First-principles data

Q: What does r2SCAN meta-GGA give for ZrAg3Si (Cmcm) (no spin)?
A: The crystal density is 8.06 g/cc, the energy of cohesion is 3.97 eV per atom and the density of states at the Fermi level is 0.367 per eV per atom.

Q: What does r2SCAN meta-GGA give for MgZnBeO3 (P61, no. 169)?
A: The crystal density is 4.19 g/cc, the formation energy with respect to competing phases is 67 meV atom⁻¹ and the energy of cohesion is 5.05 eV per atom.